First-principles data

- BeZn3Te4 (1 0 0) surface [I-42m], 14.9 Å film: DFT (PBEsol) EA 4.49 eV
- germanium ditelluride (GeTe2) [C2/c], (0 0 1) surface plane, 11.5 Å film: DFT (r2SCAN) EA 4.82 eV
- Hf2Pt2S3Se5, sheet: DFT (PBEsol) (remark: doubtful) EA 4.88 eV
- RbIF, (101) film, about 8 Å thick (on the ordered crystal's own axes): hybrid DFT (HSE06) EA 2.45 eV
- RuPS (1 0 0) surface [P21/c], 16.0 Å film: hybrid DFT (HSE06) EA 4.62 eV
- HgZnS2 (0 1 0) surface [Pmn21], 8.0 Å film: MS1 EA 4.12 eV
- RbK2P (1 1 0) surface [Fm-3m], 14.0 Å film: DFT (PBEsol) EA 2.16 eV
- KAgF6 (11-20) surface [R-3m], 3.8 Å film: DFT (r2SCAN) EA 8.03 eV
- Hf3ZrS8, 2D sheet: DFT (PBEsol) EA 5.28 eV
- WTiO4 (0 0 1) surface [P21], 5.1 Å film: r²SCAN+rVV10 EA 5.76 eV
- Na2TiO3 (0 0 1) surface [C2/c], 5.0 Å film: LAK EA 1.11 eV
- CsPbTlBr6 (11-20) surface [P312], 7.5 Å film: DFT (PBEsol) EA 4.82 eV
- HgTlCl, (100)-oriented film, about 9 Å thick (on the ordered crystal's own axes), with I for the outermost Cl: DFT (PBEsol) EA 4.11 eV
- ZrTaO4 (0 0 1) surface [P21/c], 10.5 Å film: DFT (r2SCAN) EA 3.62 eV
- CuAlSe2 [R3m], (11-20) surface, 11.9 Å film: HSEsol (remark: doubtful: this k-mesh is coarse for a metal) EA 4.14 eV
- SrTeF6 [C2/m], (100) surface, 4.5 Å film: DFT (PBEsol) EA 2.85 eV
- BeZnS2 [Cm], (11-20) surface, 7.2 Å film: DFT (LDA) EA 3.42 eV
- hexalithium uranate (Li6UO6) [R-3m], (10-11) surface plane, 5.2 Å film: HSEsol EA 1.58 eV
- HfZr2TiO8 (1 0 0) surface [Imm2], 10.1 Å film: DFT (PBEsol) (remark: doubtful: a label or description may not fit the structure that was computed) EA 5.18 eV
- SrO4Cl2, sheet: SCAN EA 1.65 eV
- K2HOBr (0 1 0) surface [P21/m], 8.4 Å film: hybrid DFT (HSE06) EA 1.25 eV
- In3B2PAs4 (1 0 0) surface [Imm2], 3.8 Å film: r²SCAN+SOC EA 3.95 eV
- SnGeS2Se2 [Cm], sheet, 2 layers: PBEsol+D3(BJ) (remark: doubtful) EA 5.39 eV
- HfTiS2Se2 [Pm], 2D sheet, 1 layer: r²SCAN+rVV10 EA 5.47 eV
- NaSrAs (1 1 0) surface [F-43m], 10.1 Å film: optB88-vdW EA 2.93 eV
- beta-copper(I) iodide [P-3m1], 2D sheet, 1 layer: v2-sregTM EA 2.58 eV [expt.: CuI (F-43m): electron affinity 3 eV]
- In3Ga2PSb4 (1 0 0) surface [Imm2], 8.8 Å film: hybrid DFT (HSE06) EA 3.81 eV
- In4AlP5 (1 0 0) surface [I-4m2], 8.2 Å film: r²SCAN+D4 EA 3.92 eV
- Ag2CdSiS3Se (0 1 0) surface [Cm], 3.9 Å film: WC EA 3.52 eV
- LiC2HO2 (0 1 0) surface [P-1], 4.7 Å film: hybrid DFT (HSE06) EA 2.53 eV
- Rb2ZrCl4Br2 (0 1 0) surface [C2/m], 14.5 Å film: HSEsol EA 3.35 eV
- KAuBr3 (1 0 0) surface [C2/m], 16.2 Å film: HISS EA 5.13 eV